DFT results

According to HSE06 hybrid DFT, a neutral Y vacancy in YRuRh2C (P4/mmm) (30-atom cell, from the pure elements) (remark: doubtful: it includes the strain energy of another functional's geometry) has a ΔE_f of 5.99 eV.
At the BEEF-vdW level, a neutral vacant oxygen site (Va(O)) (3-fold site) in BiO4V (Pnna) (supercell size: 48 atoms, reference: pure elements) (remark: doubtful: it includes the strain energy of another functional's geometry) shows a ΔE_f of 3.43 eV.
According to GGA-PBEsol, a neutral Co-on-Pt antisite in CoPtNi2Al4 (I4/mmm) (32-atom cell, from the pure elements) has a ΔE_f of 0.53 eV.
According to WC, a neutral vacant germanium site (Va(Ge)) (next to 1 Ni, 3 Pt and 6 Ti) in Ge4NiPt3Ti4 (Amm2) (supercell size: 24 atoms, reference: pure elements) (remark: doubtful: it includes the strain energy of another functional's geometry) has a ΔE_f of 4.27 eV.
At the optPBE-vdW level, a neutral Ta vacancy (site 1 of 2) in a sheet of Ta2W2MoS10 (30-atom cell, from the pure elements) (remark: doubtful: it includes the strain energy of another functional's geometry) shows a ΔE_f of 5.88 eV.
At the r2SCAN meta-GGA level, a neutral vacant rhodium site (Va(Rh)) in Ge2Ni2PdRh (P4mm) (supercell size: 24 atoms, reference: pure elements) shows a ΔE_f of 1.16 eV.
At the GGA-PBEsol level, a neutral C vacancy (next to 3 Nb and 3 Ti) in Ta2Nb2TiC5 (R3m) (40-atom cell, from the pure elements) shows a ΔE_f of 0.64 eV.
According to MACE-MPA-0 (machine-learned potential), a neutral vacant magnesium site (Va(Mg)) in Ba3MgO (Pm-3m) (supercell size: 40 atoms, reference: pure elements) (remark: doubtful) has a ΔE_f of 0.52 eV.